Simulation summary

A surface Ta atom (bonded to 3 N, and to O of the adsorbate; level with the adsorbate-free surface's top heavy atom) beside reacted MeOH (split into CH3O (on Ta) and H (on Ta)) on bare θ-TaN(0001), ending in Ta (coverage 1.12 per nm²) was studied in PBEsol ΔSCF on r2SCAN+rVV10 geometries (remark: its lab check passed, but had no case like this; the surface is metastable, as it has a lower form; other products may be lower), where its core-level Ta 4f7/2 binding-energy shift (relative to the substrate's own line) equals -0.46 eV.